Calculated properties

- Nb4W2RhCu in R-3m: PBEsol (remark: without LO-TO splitting) top zone-centre optical mode 208 cm⁻¹
- InSnO3 in P-31m: PBEsol (remark: without LO-TO splitting) top zone-centre optical mode 684 cm⁻¹
- FeMnS3 in P21/m: PET-OMat-S (machine-learned potential) (remark: without LO-TO splitting) top zone-centre optical mode 341 cm⁻¹
- Ta2Ru2SiGe in Pm: MACE-MPA-0 (machine-learned potential) (remark: without LO-TO splitting) top zone-centre optical mode 306 cm⁻¹
- LaRuGa3 in I4mm: PET-OMat-S (machine-learned potential) (remark: without LO-TO splitting) top zone-centre optical mode 245 cm⁻¹
- In4PSb3 in I-42m: AM05 (remark: without LO-TO splitting) top zone-centre optical mode 290 cm⁻¹
- Ti4RuAlC2 in P-6m2: PET-OMat-S (machine-learned potential) (remark: without LO-TO splitting) top zone-centre optical mode 605 cm⁻¹
- Hf4Se in Pm-3m: MACE-MPA-0 (machine-learned potential) (remark: without LO-TO splitting) top zone-centre optical mode 342 cm⁻¹
- Mn2RhAuSb2 in P-4m2: MACE-MPA-0 (machine-learned potential) (remark: without LO-TO splitting) top zone-centre optical mode 186 cm⁻¹
- PdTe in Fm-3m, +1% biaxial strain in the (001) plane: PET-OMat-S (machine-learned potential) (remark: without LO-TO splitting) top zone-centre optical mode 134 cm⁻¹
- CaAlGe in P-6m2, on the lattice of BaAlGe: PBEsol (remark: without LO-TO splitting) top zone-centre optical mode 335 cm⁻¹
- CsO2I in C2/c: r²SCAN (remark: without LO-TO splitting) top zone-centre optical mode 703 cm⁻¹